Ni4B3 (space group Pnma), -0.8% biaxial strain in the (010) plane by PBEsol => longest B bond length in the first coordination shell 2.348 Å, ε_zz (z normal to the (010) plane) 0.952 %
Al3B4N6P (space group Imm2) by PBE => longest B bond length in the first coordination shell 1.686 Å
AlB2N3 (space group Cmc21), +1.6% biaxial strain in the (010) plane by r2SCAN => longest B bond length in the first coordination shell 1.665 Å, ε_zz (z normal to the (010) plane) -0.737 %
InB7N8 (space group Cmm2), at 4 GPa by rev-vdW-DF2 => longest B bond length in the first coordination shell 1.537 Å, volume strain ε_V -7.972 %
FeB-type titanium monoboride, +0.5% biaxial strain in the (001) plane by LDA => longest B bond length in the first coordination shell 1.793 Å, ε_zz (z normal to the (001) plane) -0.208 %
Al3B5N8 (space group Pmm2), at 1 GPa by rev-vdW-DF2 => longest B bond length in the first coordination shell 1.608 Å, volume strain ε_V -2.620 %
WGa2B2 (space group Imm2) by PBE => longest B bond length in the first coordination shell 1.707 Å
Co4B3 (space group C2/c), +3% uniaxial strain along [010] by PBEsol => longest B bond length in the first coordination shell 2.327 Å, average transverse strain -0.992 %
Co3Ni5B4 (space group Amm2), -3% biaxial strain in the (001) plane by PBE => longest B bond length in the first coordination shell 2.187 Å, ε_zz (z normal to the (001) plane) 2.745 %
AlB3N4 (space group Pmm2), at 2 GPa by PBE+D3(BJ) => longest B bond length in the first coordination shell 1.577 Å, volume strain ε_V -5.562 %
AlB5N6 (space group Cm), +2.4% biaxial strain in the (001) plane by LDA => longest B bond length in the first coordination shell 1.680 Å, ε_zz (z normal to the (001) plane) -0.744 %
Os2B3C (space group Pmn21), at 8 GPa by PBE => longest B bond length in the first coordination shell 1.879 Å, volume strain ε_V -2.409 %
WCr2B3 (space group Amm2), -2% biaxial strain in the (001) plane by PBEsol => longest B bond length in the first coordination shell 1.812 Å, ε_zz (z normal to the (001) plane) 1.483 %
GaAl2B3N6 (space group Amm2), at 1 GPa by PBE+D3(BJ) => longest B bond length in the first coordination shell 1.672 Å, volume strain ε_V -3.015 %
orthorhombic ruthenium diboride, -1.6% uniaxial strain along [100] by PBEsol => longest B bond length in the first coordination shell 1.864 Å, average transverse strain 0.352 %
MnCoB2 (space group Pmn21), +2.4% uniaxial strain along [001] by PBE => longest B bond length in the first coordination shell 1.818 Å, average transverse strain -0.692 %
AlBN2 (space group Amm2), at 6 GPa by PBE+D3(BJ) => longest B bond length in the first coordination shell 1.576 Å, volume strain ε_V -10.27 %
AlB3N2As2 (space group Pmm2) by rev-vdW-DF2 => longest B bond length in the first coordination shell 1.721 Å
InBAlN3 (space group P21), -3.6% uniaxial strain along [010] by PBEsol => longest B bond length in the first coordination shell 1.629 Å, average transverse strain 0.954 %
GaAl2BN4 (space group Pmm2), at 8 GPa by rev-vdW-DF2 => longest B bond length in the first coordination shell 1.465 Å, volume strain ε_V -15.65 %
MgAl3B8 (space group Pmmm), +3.6% biaxial strain in the (001) plane by PBEsol => longest B bond length in the first coordination shell 1.827 Å, ε_zz (z normal to the (001) plane) -0.467 %
MoCrB8 (space group C2/m), +1.6% uniaxial strain along [010] by PBEsol => longest B bond length in the first coordination shell 2.275 Å, average transverse strain -0.242 %
KB2C6 (space group Amm2), +0.5% uniaxial strain along [010] by PBE => longest B bond length in the first coordination shell 1.538 Å, average transverse strain -0.082 %
Mg3B5C (space group Amm2), +2.4% biaxial strain in the (010) plane by PBE => longest B bond length in the first coordination shell 1.818 Å, ε_zz (z normal to the (010) plane) -0.564 %
cobalt monoboride (CoB) (space group Pnma), +1.6% biaxial strain in the (001) plane by LDA => longest B bond length in the first coordination shell 2.141 Å, ε_zz (z normal to the (001) plane) -1.313 %
HfTiB2 (space group Pmc21), -1% uniaxial strain along [100] by PBEsol => longest B bond length in the first coordination shell 1.820 Å, average transverse strain 0.162 %
Fe2NiB3 (space group Cmcm) by PBE => longest B bond length in the first coordination shell 2.168 Å
iron diboride (FeB2) (space group Pnma) by r2SCAN => longest B bond length in the first coordination shell 2.216 Å
Re3B (space group Cmcm), +2% uniaxial strain along [100] by PBE => longest B bond length in the first coordination shell 2.260 Å, average transverse strain -0.619 %
MoCo2B4 (space group Immm) by PBEsol => longest B bond length in the first coordination shell 2.045 Å
AlBNSb (space group Pmm2), at 1.5 GPa by PBE+D3(BJ) => longest B bond length in the first coordination shell 1.518 Å, volume strain ε_V -2.998 %
beta-FeB (space group Pnma), +1% biaxial strain in the (001) plane by PBE => longest B bond length in the first coordination shell 1.800 Å, ε_zz (z normal to the (001) plane) -0.740 %